First-principles data

r²SCAN+SOC gives a neutral Ti-on-Ta antisite in TiTaN2 [P-3m1] (36-atom cell, from the pure elements) (remark: doubtful: it includes the strain energy of another functional's geometry) a formation energy of -1.20 eV.
r2SCAN meta-GGA gives the point defect V_O[0] (next to 2 Nb and 1 W) in HfW2NbO8 [P2/m] (24-atom supercell, elemental reference states) a formation energy of 5.57 eV.
PET-OMat-S (machine-learned potential) gives the point defect C_Si[0] (next to 1 C) in Si3CGe2 [P3m1] (24-atom supercell, elemental reference states) a formation energy of 1.23 eV.
DFT-LDA predicts that the point defect V_W[0] in TaWS4 [P-6m2] (24-atom supercell, elemental reference states) (remark: doubtful: it includes the strain energy of another functional's geometry) has a formation energy of 6.43 eV.
PET-OMAD-S (machine-learned potential) gives the point defect Zn_Cu[0] (site 2 of 2) in kesterite-type copper zinc silicon selenide (32-atom supercell, elemental reference states) a formation energy of -0.16 eV.
r2SCAN meta-GGA gives the point defect P_Ga[0] in ordered Al0.75Ga0.25P [P-43m] (32-atom supercell, elemental reference states) (remark: doubtful: it includes the strain energy of another functional's geometry) a formation energy of 2.94 eV.
r2SCAN meta-GGA gives the point defect N_i[0] in TaNbCN [P3m1] (36-atom supercell, elemental reference states) (remark: doubtful: it includes the strain energy of another functional's geometry) a formation energy of 1.88 eV.
GGA-PBEsol predicts that the point defect Be_i[0] in BeZn2S3 [P3m1] (24-atom supercell, elemental reference states) has a formation energy of 3.38 eV.
PET-OMAD-S (machine-learned potential) predicts that the point defect Cd_Hg[0] (site 1 of 4) in ordered Cd0.25Hg0.75Te [Pmm2] (32-atom supercell, elemental reference states) has a formation energy of -0.48 eV.
DFT-LDA predicts that a neutral S-on-Sn antisite in HfSnS2Se2 [P2/m] (24-atom cell, from the pure elements) (remark: doubtful: it includes the strain energy of another functional's geometry) has a formation energy of 1.84 eV.
GGA-PBE gives the point defect V_Ge[0] (next to 5 Ge, 4 Mo and 1 W) in WMo3Ge4Si4 [P4mm] (24-atom supercell, elemental reference states) a formation energy of 1.56 eV.
r²SCAN+rVV10 predicts that the point defect W_S[0] (next to 1 Mo and 2 W) in TaWMo2S8 [Pmm2] (24-atom supercell, elemental reference states) has a formation energy of 5.14 eV.
MACE-MPA-0 (machine-learned potential) predicts that the point defect V_Mo[0] (11-fold site) in Mo3Al8 [C2/m] (33-atom supercell, Al-rich conditions) has a formation energy of 0.54 eV.
GGA-PBE gives a neutral H interstitial in Ga2AlInO6 [R3] (40-atom cell, from the pure elements) (remark: doubtful: it includes the strain energy of another functional's geometry) a formation energy of 2.21 eV.
PET-OMat-S (machine-learned potential) predicts that the point defect N_i[0] in ordered Ge1.5Si1.5N4 [Imm2] (28-atom supercell, elemental reference states) has a formation energy of 4.40 eV.
r2SCAN meta-GGA predicts that a neutral Al vacancy in Co2Al [P-3m1] (36-atom cell, Al-rich) (remark: doubtful: it includes the strain energy of another functional's geometry) has a formation energy of 3.03 eV.
r2SCAN meta-GGA predicts that the point defect Pd_Ga[0] in LiPdGa2 [Fm-3m] (32-atom supercell, elemental reference states) (remark: doubtful: it includes the strain energy of another functional's geometry) has a formation energy of -0.25 eV.
SevenNet-0 (machine-learned potential) predicts that the point defect Te_Pt[0] in PtMoSe3Te [P3m1] (24-atom supercell, elemental reference states) (remark: doubtful: it includes the strain energy of another functional's geometry) has a formation energy of 1.45 eV.
GGA-PBEsol predicts that the point defect V_Al[0] (next to 4 Ag and 8 Al) in Ag3Al4 [I4/mmm] (35-atom supercell, Ag-rich conditions) (remark: doubtful) has a formation energy of 0.76 eV.
r2SCAN meta-GGA gives the point defect V_Ni[0] (site 4 of 4) in Ti3CoNi4Si4 [Pm] (24-atom supercell, elemental reference states) (remark: doubtful: it includes the strain energy of another functional's geometry) a formation energy of 2.46 eV.
PET-OMAD-S (machine-learned potential) predicts that the point defect H_i[0] in α-tin monoxide (32-atom supercell, Sn-rich conditions) (remark: doubtful: it includes the strain energy of another functional's geometry) has a formation energy of 1.24 eV.
MACE-MPA-0 (machine-learned potential) predicts that a neutral O vacancy in MgZnO2 [P-4m2] (32-atom cell, from the pure elements) has a formation energy of 5.32 eV.
PBEsol+D3(BJ) gives the point defect V_I[0] (next to 1 Au and 2 Li) in LiAgAu2I8 [P-1] (24-atom supercell, elemental reference states) (remark: doubtful: it includes the strain energy of another functional's geometry) a formation energy of 1.87 eV.
PBE+D3 predicts that a neutral Si vacancy (site 4 of 7) in SnSi7C8 [Pm] (32-atom cell, from the pure elements) (remark: doubtful: it includes the strain energy of another functional's geometry) has a formation energy of 7.00 eV.
PET-OMat-S (machine-learned potential) predicts that a neutral Fe vacancy (next to 4 Fe and 4 Mn) in MnFe3 [P4/mmm] (32-atom cell, Fe-rich) has a formation energy of 1.96 eV.
r²SCAN+D3(BJ) gives a neutral Se vacancy (next to 3 Zr) in HfZrSe2Te2 [P3m1] (24-atom cell, from the pure elements) a formation energy of 4.06 eV.
GGA-PBEsol gives the point defect V_O[0] (site 4 of 4) in GeHf3O8 [C2] (24-atom supercell, elemental reference states) a formation energy of 4.16 eV.
GGA-PBEsol predicts that the point defect V_Sn[0] in ScLiSn [F-43m] (24-atom supercell, elemental reference states) (remark: doubtful: it includes the strain energy of another functional's geometry) has a formation energy of 3.47 eV.
r2SCAN meta-GGA predicts that a neutral Li vacancy in Li2NiO2 [Immm] (45-atom cell, from the pure elements) has a formation energy of 2.79 eV.
SevenNet-l3i5 (machine-learned potential) gives a neutral W vacancy in a sheet of TaWSe4 (36-atom cell, from the pure elements) a formation energy of 2.17 eV.
optB88-vdW gives the point defect Ga_i[0] in ordered GaTe0.5Se0.5 [P3m1] (48-atom supercell, elemental reference states) (remark: doubtful: it includes the strain energy of another functional's geometry) a formation energy of 1.58 eV.
PET-OMat-S (machine-learned potential) gives the point defect P_Al[0] in ordered Ga0.5Al0.5P [R3m] (28-atom supercell, elemental reference states) a formation energy of 3.00 eV.